First-principles data

At the detailed balance with unit sticking on optB88-vdW//rev-vdW-DF2 level, CH3C(CH2)CH3 on the (111) surface of molybdenum (remark: the same calculation in rev-vdW-DF2 missed its lab check on binding energies) shows a log10 of the thermal desorption rate constant k_des in s⁻¹ at 200 °C of 3.3, a log10 of the thermal desorption rate constant k_des in s⁻¹ at 300 °C of 5.7 and a log10 of the thermal desorption rate constant k_des in s⁻¹ at 400 °C of 7.4.

According to detailed balance with unit sticking on optB88-vdW//rev-vdW-DF2, Si2Cl6* on the Si-terminated hexagonal MoSi2(10-11) surface (remark: the same calculation in rev-vdW-DF2 missed its lab check on binding energies) has a log10 of the thermal desorption rate constant k_des in s⁻¹ at 200 °C of 9.9, a log10 of the thermal desorption rate constant k_des in s⁻¹ at 300 °C of 11.0 and a log10 of the thermal desorption rate constant k_des in s⁻¹ at 400 °C of 11.8.